Crystal  Space group  Case  Method  Remark  Result
TiHfSr2O6  I4/m, tetragonal  -  r²SCAN  doubtful  conduction-band effective mass 0.82 m_e
Al2PAs  R3m, rhombohedral  (11-20) face, 7.9-Å-thick slab  r²SCAN  -  surface energy 0.92 J m-2